Simulation summary

* SrIrRh2Ga4 in R-3m: hybrid DFT (HSE06) (remark: doubtful: it includes the strain energy of another functional's geometry) heat of formation -0.70 eV/atom